- trigonal Ga4In2PSb5 in #156, same cell size and shape as In2Ga4PAs5: LDA theoretical E_gap 0.00 eV